Computed values

DFT-HSE06 run on tetragonal Sr₂CuZnO₄ (P4/mmm), +1% biaxial strain in the (001) plane finished: average DOS within approximately ±0.2 eV of the Fermi level = 0.071 states/eV per atom, E_strained − E_unstrained = 2.067 meV/atom, direction-averaged in-plane stress σip (positive for tension) = 2.015 GPa
DFT-r2SCAN run on monoclinic Ge₄O₂SBr₂ (C2/m) finished: cell volume per atom = 22 A^3/atom
DFT-r2SCAN run on ZnPbAsSb (Cc) finished: density = 6.562 g/cm3, mean distance to the closest neighbouring atom = 2.579 Å, unit-cell parameter a = 8.736 Å, b-axis lattice constant = 8.738 Å, c = 7.598 Å, interaxial angle β in the conventional cell = 125.0 °
DFT-HSE06 run on PdS2F (C2221) finished: E_f = -0.6 eV per atom